Simulation summary

compound; symmetry; theory; result; experiment
Bi4Au2O9; P-42_1c; r²SCAN; "D_calc 9.85 g/cm³; signed distance to the hull of all other phases (positive above) 14 meV/atom; atomization energy per atom 3.71 eV atom⁻¹"; -
YAg4SnSb2Te8; C2/m; r²SCAN; "D_calc 6.93 g/cm³; signed distance to the hull of all other phases (positive above) 37 meV/atom; atomization energy per atom 2.98 eV atom⁻¹; total DOS at the Fermi energy 0.16 per eV per atom"; -
wurtzite-kesterite silver zinc tin sulfide; -; r2SCAN+rVV10; "D_calc 4.84 g/cm³; signed distance to the hull of all other phases (positive above) 10 meV/atom; atomization energy per atom 3.46 eV atom⁻¹"; Ag2ZnSnS4 (pirquitasite, I-4): density = 4.822 g/cm³ (calculated from X-ray cell, X-ray diffraction)
BiNb6O10(AsO4)5; P-4; r2SCAN+rVV10; "D_calc 5.16 g/cm³; signed distance to the hull of all other phases (positive above) 73 meV/atom; atomization energy per atom 5.50 eV atom⁻¹"; -